Calculated properties

r2SCAN run on Hf₄IrBi₂ (space group I4/mcm, tetragonal) finished: volume = 23.4 Å³ per atom
r2SCAN run on Rh5Pt6In (space group Cmmm) finished: mean Bader charge (Rh) = 0.15 e, mean Bader charge (Pt) = -0.30 e, mean Bader charge (In) = 1.02 e